formula & space group & case & method & remark & result & experiment \\
\hline
ordered PbZr$_{0.5}$Ti$_{0.5}$O$_3$ & I4mm, tetragonal & - & HSE & - & calculated largest gap near E$_F$ 3.413 eV; calculated energy of the lowest unoccupied state relative to the highest occupied state 3.413 eV & - \\
CuGaI4 & I-4 & neutral Ga vacancy, 30-atom cell & GGA-PBE & - & calculated largest gap near E$_F$ 1.298 eV; calculated energy of the lowest unoccupied state relative to the highest occupied state 0.000 eV & - \\
HfSSe & P2/m, monoclinic & - & DFT-LDA & - & calculated largest gap near E$_F$ 0.308 eV; calculated energy of the lowest unoccupied state relative to the highest occupied state 0.308 eV & - \\
K4ZnP2 & R-3m & - & HSE & - & calculated largest gap near E$_F$ 1.754 eV; calculated energy of the lowest unoccupied state relative to the highest occupied state 1.754 eV & - \\
GeSi7 & P-43m & - & HSE & - & calculated largest gap near E$_F$ 0.974 eV; calculated energy of the lowest unoccupied state relative to the highest occupied state 0.974 eV & - \\
ordered MgSn$_{0.5}$Si$_{0.5}$N$_2$ & I-4, tetragonal & neutral Mg-on-Si antisite, cell size N$_{atoms}$ = 32 & DFT-LDA & - & calculated largest gap near E$_F$ 2.143 eV; calculated energy of the lowest unoccupied state relative to the highest occupied state 0.000 eV & - \\
NaSnN & P6$_3$mc, hexagonal & - & GGA-PBEsol & - & calculated largest gap near E$_F$ 1.055 eV; calculated energy of the lowest unoccupied state relative to the highest occupied state 1.055 eV & - \\
ordered In$_{0.125}$Ga$_{0.75}$Al$_{0.125}$N & Pm, monoclinic & substitutional C impurity at the N site (site 6 of 8), with 12.5% carbon & HSE & doubtful & calculated largest gap near E$_F$ 1.185 eV; total spin magnetic moment of the cell 0.167 Bohr magnetons; largest on-site spin moment 0.046 Bohr magnetons & - \\
Hg3Al2S6 & R3 & - & PBE+D3 & - & calculated largest gap near E$_F$ 1.204 eV; calculated energy of the lowest unoccupied state relative to the highest occupied state 1.204 eV & - \\
Ge$_3$N$_4$ (germanium nitride) & I-43d, cubic & substitutional Sb impurity at the Ge site, site fraction 1/12 & GGA-PBE & - & calculated largest gap near E$_F$ 1.049 eV; calculated energy of the lowest unoccupied state relative to the highest occupied state 0.000 eV & - \\
BN & Fmm2 & neutral N vacancy, 24-atom cell & HSE & doubtful: the moment doesn't fit the electron count, so bands are partly filled on this k-mesh & calculated largest gap near E$_F$ 3.026 eV; calculated energy of the lowest unoccupied state relative to the highest occupied state 0.000 eV; total spin magnetic moment of the cell 0.750 Bohr magnetons; largest on-site spin moment 0.075 Bohr magnetons & undoped BN (hexagonal, P63/mmc): band gap = 5.9 eV (direct) \\
ordered Sn$_{0.5}$Si$_{0.5}$O$_2$ & Cmmm, orthorhombic & substitutional F impurity at the O site (next to 1 Si), 25% F doping, +0.8% biaxial strain in the (001) plane ({001} in the parent tetragonal cell) & GGA-PBEsol & - & calculated largest gap near E$_F$ 0.806 eV; calculated energy of the lowest unoccupied state relative to the highest occupied state 0.000 eV & - \\
ordered Mg$_{0.5}$Zn$_{0.5}$Al$_2$O$_4$ & F-43m, cubic & - & TPSS & - & calculated largest gap near E$_F$ 4.752 eV; calculated energy of the lowest unoccupied state relative to the highest occupied state 4.752 eV & - \\
Ge$_2$SiN$_4$ & P2$_1$/m, monoclinic & - & HSE & - & calculated largest gap near E$_F$ 4.515 eV; calculated energy of the lowest unoccupied state relative to the highest occupied state 4.515 eV & - \\
scheelite-type zirconium silicate & - & substitutional N impurity at the O site, with 12.5% nitrogen & GGA-PBEsol & - & calculated largest gap near E$_F$ 2.706 eV; calculated energy of the lowest unoccupied state relative to the highest occupied state 0.796 eV & undoped ZrSiO4 (phase not stated): band gap = 6.5 eV \\
SnSi$_{11}$ & Cm, monoclinic & substitutional Ga impurity at the Si site (site 1 of 11), with 4.55% gallium & r2SCAN+rVV10 & - & calculated largest gap near E$_F$ 0.381 eV; calculated energy of the lowest unoccupied state relative to the highest occupied state 0.000 eV & - \\